Cd3MnTe4 (Pmm2), +4.5% biaxial strain in the (001) plane, other dimensions held | DFT (LDA) | CBM effective mass 0.08 mₑ
trigonal CrNiTe₂ (P3̄m1, No. 164), +1.5% uniaxial strain along [11-20] | DFT-PBEsol | mean transverse normal strain -0.491 %
jadeite (NaAlSi₂O₆) (C2/c, No. 15), -1.5% biaxial strain in the (001) plane | DFT-PBE | energy relative to the unstrained structure 4.167 meV atom⁻¹ | mean biaxial stress (tension positive) -4.062 GPa
monoclinic CoPtNi₂ (C2/m, No. 12) | PET-OMat-S (machine-learned potential) | bulk modulus B_0 179 GPa
In3AlP4 (R3m) | MACE-MPA-0 (machine-learned potential) | cell volume per atom 25.1 Å^3/atom
MnP-type NiSi (Pnma), +1.2% uniaxial strain along [001] | DFT-PBE | DOS near E_F (about ±0.2 eV) 0.302 states/eV per atom | energy relative to the unstrained structure 0.643 meV atom⁻¹ | uniaxial tensile stress (negative in compression) 1.391 GPa
rhombohedral MnSe (R3̄m, No. 166), +2% biaxial strain in the (0001) plane, other dimensions held | DFT-PBE | mean nearest-neighbour distance 2.733 Å | shortest Mn–neighbor distance in the first coordination shell 2.733 Å | maximum first-shell Mn–neighbour separation r_max 2.733 Å
monoclinic ordered Mg₀.₃₇₅Cd₀.₆₂₅O (Pm, No. 6) | DFT-PBE | CBM effective mass 0.18 mₑ
trigonal GaVC₂ (P3m1, No. 156), +1% biaxial strain in the (0001) plane | DFT-PBEsol | cell volume per atom 12.1 Å^3/atom
trigonal Ga₃NAs₂ (P3m1, No. 156) | DFT-PBEsol | density ρ 5.503 g cm⁻³ | mean nearest-neighbour distance 2.202 Å | lattice parameter a 3.745 Å | length of lattice vector c 9.265 Å | average As-site bond length (4 nearest neighbors) 2.389 Å
trigonal ordered ReS₀.₅Se₁.₅ (P3m1, No. 156) | DFT-PBEsol | DOS near E_F (about ±0.2 eV) 0.718 states/eV per atom
tetragonal Ca₂FeTaO₆ (P4/mmm, No. 123) | DFT-PBE | formation enthalpy -2.53 eV per atom
monoclinic W₂Mo₂Ru₃Rh (Pm, No. 6) | DFT (r2SCAN) | lattice parameter a 6.530 Å | unit-cell edge length b 2.762 Å | length of lattice vector c 6.532 Å | density ρ 13.65 g cm⁻³ | mean nearest-neighbour distance 2.726 Å | lattice parameter β (conventional cell) 94.37 deg
rhombohedral SnRuAs₂ (R3m, No. 160), at 2 GPa | DFT-PBEsol | DOS near E_F (about ±0.2 eV) 0.567 states/eV per atom | average electron speed at the Fermi level 4.871 10⁵ m/s
Ta2O5 (Cmmm) | DFT-PBEsol | total energy with respect to the Pbam structure -94.44 meV atom⁻¹
TiNb2V3Co6 (P63mc) | DFT-PBE | formation enthalpy -0.08 eV per atom